Computed values

| compound | space group | system | theory | remark | result |
|---|---|---|---|---|---|
| MgO (magnesium monoxide) | - | defect pair of titanium substituting for magnesium and a magnesium vacancy (Ti_{Mg}–V_{Mg}), charge +2, spin 1, about C2v symmetry, nucleus: O with 6 Mg at 2.08 to 2.14 Å, 2.95 Å from the atom with the most spin, mean of 4 alike | PBEsol on HSE06 geometries | HSE06, which gave the structure, may spread the hole too far | isotropic ¹⁷O hyperfine coupling a -0.55 MHz; axial ¹⁷O hyperfine coupling b (A∥ = a + 2b) -2.91 MHz; quadrupole coupling eQVzz/h of ¹⁷O -0.67 MHz; net spin on the atom (in its Voronoi cell) 0.040 electrons |
| H-Ge(110) surface with each top Ge atom singly terminated | - | etch step (*Ge)(*GeH)2Ge• + CH2F2(g) → (*Ge)(*GeH)2GeF + CH2F(g) (the dangling bond taking F from CH2F2), 1.36 nm² cell | HSE06-D3(BJ)//r2SCAN+rVV10 | its k-points omit Γ, so the gap may be too wide | lowest unoccupied level of the slab (after the step, with any gaseous product gone, relative to vacuum) -2.88 eV |
| Cl-covered Ru(10-10) (6.5 Cl atoms per nm² on the terrace) | - | etch step *RuO3 + *Cl → RuO3Cl(g) (the Ru is an adatom, and takes Cl from the terrace), 0.92 nm² cell | transition-state theory on rev-vdW-DF2//r2SCAN+rVV10 | not checked against measurements; a higher saddle may lie on the way; its electronic state is in doubt; r2SCAN+rVV10's magnetism here may be an artefact; the products lie above the transition state | log10 of the rate constant of crossing the barrier in s⁻¹ (25 °C) 5.2; log10 of the rate constant of crossing the barrier in s⁻¹ (250 °C) 8.0; log10 of the rate constant of crossing the barrier in s⁻¹ (600 °C) 9.5 |
| diamond cubic Si | Fd-3m | Au on Si's site next to Ge on Si's site, charge 0, spin 3/2, about C3v symmetry, nucleus: Si with 4 Si at 2.34 to 2.36 Å, 3.87 Å from the atom with the most spin, mean of 6 alike | hybrid DFT (HSE06) | the ground state is unsure; the isotropic part lacks core polarization | isotropic ²⁹Si hyperfine coupling a -3.73 MHz; axial ²⁹Si hyperfine coupling b (A∥ = a + 2b) -1.33 MHz |
| amorphous multicomponent oxide with In, Ga and Zn cations in a mole ratio of 2:3:1 | - | O atom (of a hydroxyl; neighbours Ga at 1.94 Å (which has 5 O), Zn at 2.04 Å (6 O); H at 0.981 Å; 0.98 Å from the defect) at interstitial H (charge -1; as a hydroxyl; nearest metals Ga at 2.4 Å, Zn at 2.6 Å, In at 2.8 Å, Ga at 3.0 Å and Ga at 3.1 Å) | r2SCAN ΔSCF | a learned potential made the glass; metals trap two of the electrons, and in HSE06 such forms are almost never as stable as charge +1; includes a lasting rearrangement of the glass; without the cell's charged background, about 0.2 eV higher per unit of positive charge | core-level O 1s binding-energy shift (relative to its element's mean in the defect-free film) 0.68 eV |
| gaseous GaMe2(OAc) | - | name: (acetato)dimethylgallium | binary-encounter-Bethe (BEB) theory on G0W0 levels//ωB97X-D3(BJ) | this method missed its lab check | peak total electron-impact ionization cross section 17.2 Å² |
| non-crystalline In-Ga oxide of metal composition In:Ga = 1:1 | - | O atom (bonded to 1 In and 2 Ga; 3.07 Å from the defect) at an O vacancy holding one H (charge +1; as H on metal; the missing O was bonded to 2 In and 2 Ga; nearest metals Ga at 2.1 Å, In at 2.2 Å, Ga at 2.4 Å, In at 2.9 Å and In at 3.4 Å) | LAK on r2SCAN geometries | such values missed their lab check; a learned potential made the glass; the structure isn't a minimum in HSE06 | quadrupole coupling C_Q of ¹⁷O 4.79 MHz |
| Si3H8* dissociating to SiH3SiHSiH3* + H* on Ni/Si-terminated NiSi(111) at 0.6 iPr-dad/nm² | - | 1.54 nm² cell, iPr-dad: 1,4-diisopropyl-1,4-diazabutadiene | harmonic transition-state theory on optB88-vdW//rev-vdW-DF2 | the same calculation in rev-vdW-DF2 missed its lab check on clean surfaces' barriers; an adsorbed state may be short-lived; getting through the layer probably has a higher barrier; no saddle, as the path falls straight to the products | log10 of the forward rate constant in s⁻¹ (200 °C) 11.1; log10 of the forward rate constant in s⁻¹ (300 °C) 11.2; log10 of the forward rate constant in s⁻¹ (400 °C) 11.3 |